compound; space group; theory; net spin moment [μB/atom]
hexagonal K3Bi; P63/mmc, #194; HSE06; 0.00
Li2CaCd4P4; R-3m, #166; r²SCAN; 0.00
KNaGe2H6; Cm, #8; r²SCAN; 0.00
K2MnBr6; I4/m; r²SCAN; 0.00
Bi3Sb; R3m; r2SCAN+rVV10; 0.00
LiCr2O4; P2/m, #10; r²SCAN; 0.71
CaUO4; R-3m, #166; PBE; 0.00
Cu3PdO4; P2/c, #13; r²SCAN; 0.00
VTcF7; P4/m, #83; r2SCAN+U; 0.00
TlCdVO4; R3; r²SCAN; 0.00
Lu2OCl; P-3m1, #164; r2SCAN+rVV10; 0.00
CaVO3; P21/c, #14; r2SCAN+U; 0.00